Simulation summary

An ordered monolayer of the carboxylic acid C5H10O2 (R-COOH → RCOO* + ½ H2, R = butyl) on bare RuAl(110) (5.32 molecules per nm², 2 per cell) was studied in r²SCAN+rVV10 on rev-vdW-DF2 geometries (remark: not checked against measurements; r2SCAN+rVV10's magnetism here may be an artefact), where its energy of reaction per attached molecule starting from the unfunctionalised substrate and the gas (negative if downhill) equals -1.65 eV and its bare-substrate work function equals 4.81 eV.